* c-boron arsenide, (110) face, 5.1 Å thick: r²SCAN+D3(BJ) (remark: doubtful: it includes the strain energy of another functional's geometry) surface energy 1.84 J m⁻²
* Y<sub>2</sub>Pd<sub>2</sub>Pb [P4/mbm], (100) face, 11.6 Å thick: GGA-PBEsol surface energy 1.30 J m⁻²